DFT results

Task: estimate the HSE06 result for copper on the titanium site (Cu_Ti) in Pb2ZrTiO6 (space group R3m) (remark: this method missed its lab check).
Answer: most positive stable charge 1 e and lowest stable defect charge state -3 e